Simulation summary

Within r2SCAN meta-GGA, Ru₃ThB₂ in P6/mmm is found to have a color coordinate L* of 76, a colour parameter a* of -2, a b* coordinate in CIELAB colour space of 4 and a chroma (C*ab) of 4. AlGaAg₂Sr in Imm2 was studied in r2SCAN meta-GGA, where its color coordinate L* equals 84, its colour parameter a* equals -1, its b* coordinate in CIELAB colour space equals -1 and its chroma (C*ab) equals 2. Ni₅SrGe₂ in Immm was studied in r2SCAN meta-GGA, where its color coordinate L* equals 81, its colour parameter a* equals 0.00, its b* coordinate in CIELAB colour space equals 7 and its chroma (C*ab) equals 7. Within r2SCAN meta-GGA, Ni₂YLa in Amm2 is found to have a color coordinate L* of 79, a colour parameter a* of -1, a b* coordinate in CIELAB colour space of 1 and a chroma (C*ab) of 1. Within r2SCAN meta-GGA, PdLi₂ in P6/mmm is found to have a color coordinate L* of 83, a colour parameter a* of -4, a b* coordinate in CIELAB colour space of 0.00 and a chroma (C*ab) of 4. Within r2SCAN meta-GGA, Pt₂LaSbAs in P4/nmm is found to have a color coordinate L* of 74, a colour parameter a* of -2, a b* coordinate in CIELAB colour space of 0.00 and a chroma (C*ab) of 2. Ca3Ag2Al4 in C2/m was studied in r2SCAN meta-GGA, where its color coordinate L* equals 85, its colour parameter a* equals -1, its b* coordinate in CIELAB colour space equals 10 and its chroma (C*ab) equals 10. ZnCu₄Ni in C2/m was studied in r2SCAN meta-GGA, where its color coordinate L* equals 85, its colour parameter a* equals -1, its b* coordinate in CIELAB colour space equals 3 and its chroma (C*ab) equals 3. Si2Te3 in P-31m was studied in r²SCAN+rVV10, where its color coordinate L* equals 71, its colour parameter a* equals -1, its b* coordinate in CIELAB colour space equals -5 and its chroma (C*ab) equals 5. Al₃AgSc₂ in P6̄m2 was studied in r2SCAN meta-GGA, where its color coordinate L* equals 77, its colour parameter a* equals 3, its b* coordinate in CIELAB colour space equals 13 and its chroma (C*ab) equals 13. Within r²SCAN+rVV10, TiAsSe₄ in C2/m is found to have a color coordinate L* of 67, a colour parameter a* of 4, a b* coordinate in CIELAB colour space of 4 and a chroma (C*ab) of 6. YbCa₅O₆ in C2/m was studied in r2SCAN meta-GGA, where its color coordinate L* equals 37, its colour parameter a* equals -1, its b* coordinate in CIELAB colour space equals 0.00 and its chroma (C*ab) equals 1.